Calculated properties

amorphous SiO2 with 4.1 OH groups/nm², C atom (in C12H34N4Zr; bonded to 3 H and C; 1.3 Å above the adsorbate-free surface's top heavy atom; one of 3 alike) of reacted Zr(NEtMe)4 (turned into C12H34N4Zr (with H2 from the slab, on O)), 0.69 nm⁻² coverage by PBEsol ΔSCF on r²SCAN+rVV10 geometries (remark: its lab check passed, but had no case like this; one small patch, and a learned potential made the glass; the surface is metastable, as it has a lower form; other products may be lower) -> C 1s XPS peak position on a binding-energy scale zeroed at the adsorbate-free surface's vacuum level and calibrated with one measured line 290.56 eV
Mo(110) surface with a 1/2 ML (2×1) oxygen overlayer in threefold sites, C atom (bonded to O and 2 C; one of 2 alike) of intact adsorbed acetylacetone (enol), 0.89 nm⁻² coverage by RPBE ΔSCF on r²SCAN+rVV10 geometries (remark: its lab check passed, but had no case like this; at best metastable, as a reacted form is lower) -> BE(C 1s) relative to the Fermi edge with single-line experimental calibration 285.80 eV